Calculated properties

According to r2SCAN, KScTe2 (R-3m) (on the lattice of RbScTe2) has a bulk modulus of 26 GPa. According to SOGGA11, MnCoBi3 (Cmmm) has a total magnetic moment per atom of 0.77 μB per atom. At the r2SCAN level, Ti2Co3Ni2Al3 (P4mm) (+1.5% uniaxial strain along [100]) shows a density of states N(E) averaged over approximately E_F ± 0.2 eV of 0.523 states/eV per atom, a degree of spin polarisation around E_F of 29.61 % and a largest local magnetic moment (spin contribution) of 1.270 μ_B. According to PET-OMAD-S (machine-learned potential), BaCaAl2Bi4 (Imma) has a formation enthalpy of -0.37 eV/atom. At the PBEsol level, Al3GaO4 (C2) (+2% biaxial strain in the (001) plane, other dimensions held) (remark: doubtful) shows an electron effective mass m* of 0.89 m_0. According to r2SCAN, TlC4O2F2 (P-1) (remark: doubtful: it includes the strain energy of another functional's geometry) has a formation enthalpy of -0.92 eV/atom. At the r2SCAN level, YBiO4 (I4_1/amd) (on the lattice of YVO4) shows a directionally averaged hole effective mass (harmonic mean) of 0.471 m_0. At the PET-OMat-S (machine-learned potential) level, Zn3Hg2STe4 (R3m) shows a formation enthalpy of -0.31 eV/atom. At the r2SCAN level, Cu2SiTe3 (Cm) shows a formation enthalpy of -0.05 eV/atom. At the PET-OMAD-S (machine-learned potential) level, InAl7N2As6 (Pmm2) shows a lowest Γ-point phonon frequency excluding acoustic modes (imaginary reported as negative) of 22.33 cm^-1. At the SevenNet-0 (machine-learned potential) level, C3Si2 (Imma) (remark: doubtful: it relaxed to a cell whose proportions differ from the given one's by over 8%) shows a volume of 9.2 A^3/atom. According to PBEsol+D3(BJ), α-carbon tetrafluoride (at 2 GPa) (remark: doubtful) has a directionally averaged hole effective mass (harmonic mean) of 6.223 m_0. At the LDA level, Ca5BiPO2 (Cm) shows an electron effective mass m* of 0.22 m_0. According to LAK, Ir4Bi4TeS3 (R3) has a strong optical absorption onset E_onset at 10 μm⁻¹ of 1.395 eV, a power reflection coefficient at 589 nm of 52.60 %, a real refractive index (589 nm) of 4.729, an extinction coefficient k at 589 nm of 2.661, a real refractive index (193 nm) of 1.622 and an extinction coefficient k at 193 nm of 2.278. At the MGGAC level, Sr2Mo2CP2 (C2/m) (+1% biaxial strain in the (100) plane) shows a density of states N(E) averaged over approximately E_F ± 0.2 eV of 0.657 states/eV per atom. At the r2SCAN+rVV10 level, RhTeCl (C2/m) (remark: doubtful) shows an electron effective mass m* of 0.47 m_0.